Calculated properties

Formula & Space group & Case & Functional & Remark & Result \\
\hline
InAs (indium monoarsenide) & F-43m, #216 & shifted (110) antiphase boundary, translation state displaced in-plane from the ideal structure, recurring with a period of 30 Å & HSE06 on r2SCAN geometries & not checked against measurements & computed band gap of the perfect crystal 0.345 eV \\
SiH2N(CH3)2* → SiHN(CH3)2* + H* on the Si-terminated TaSi2(10-12) surface & - & - & r2SCAN+rVV10//rev-vdW-DF2 & the same calculation in rev-vdW-DF2 missed its lab check & Ea from the adsorbed reactant 0.46 eV \\
(111) face of TiN with a full O adlayer, one-third H-capped, occupying the positions of the missing next N layer & - & O atom (in C4H8O; bonded to C, and to 3 Ti of the surface) of reacted butanal (turned into C4H9O2 (with OH from the slab, on Ti)), surface coverage 1.08 nm⁻² & r2SCAN+rVV10 & an idealized termination; other products may be lower & O-C bond distance 1.51 Å; closest O–Ti contact distance to the surface 2.13 Å; maximum bond length r_max(O–Ti_surf) 2.15 Å; vertical offset Δz from the highest non-H atom of the pre-adsorption surface 0.1 Å \\
O-vacancy defect in a-In-Ga-Zn-O of metal composition In:Ga:Zn = 10:1:1 (atomic) & - & site mean & HSE06 (relaxed in HSE06) & a learned potential made the glass; not checked against measurements; the RPA puts such levels lower in energy; leaves out sites that trap nothing, so probably too deep for the whole film; some of its traps are shallow in r2SCAN, and may ionise in a larger cell & transition level ε(+2/0) measured down from the CBM -0.48 eV; (+2/0) charge transition level below the conduction band minimum, after any downhill hop in each charge state -0.67 eV; Ec − Et(+2/0), both charges kept at one site -0.23 eV \\
ordered Hf0.5Zr0.5O2 & Pc, #7 & H_i-Ga_Hf pair, polar orthorhombic phase, Hf and Zr in alternate (001) planes, charge 0, C1 symmetry, local vibrational mode: the 2nd highest of 2, a bend or wag of H across its bond to O & PBEsol at r2SCAN's lattice & - & harmonic vibrational frequency 1108 cm⁻¹ \\
bare Mo(110) & - & reaction MoO2(acac)2 → C10H13MoO6* + H* (by C-H scission; MoO2(acac)2 = bis(acetylacetonato)dioxomolybdenum) at a full inhibitor layer of butanethiol (bound by BuSH → C4H9S* + ½ H2; 5.9 per nm²), 1.54 nm² cell, gas at 10 Pa & transition-state theory on optB88-vdW//r2SCAN+rVV10 & not checked against measurements; from a constrained structure, not a true saddle; the final products' energy is unknown; the inhibitors move aside, over an unknown barrier; with estimated vibrations & log10 of the site-normalised net rate (s⁻¹) at 150 °C, parallel reactions not considered -55.0; log10 of the site-normalised net rate (s⁻¹) at 250 °C, parallel reactions not considered -45.5; log10 of the site-normalised net rate (s⁻¹) at 350 °C, parallel reactions not considered -39.1 \\
gas-phase dissociative ionization e⁻ + TiF4(py) → TiF3(py)⁺ + F + 2 e⁻ & - & py: pyridine & ωB97M-V//ωB97X-D3(BJ) & not checked against measurements & thermochemical reaction threshold ΔE(0 K) 11.94 eV \\
native oxide of tungsten, modeled as amorphous WO3 with 4.1 OH per nm² & - & reaction O-H* + MoOCl4 → O-MoOCl3* + HCl, A = 1.46 nm², P = 10 Pa & transition-state theory on HSE06-D3(BJ)//r2SCAN+rVV10 & not checked against measurements; one patch of a glass that a learned potential made & base-10 logarithm of the product desorption rate constant in s⁻¹ at 250 °C 13.0 \\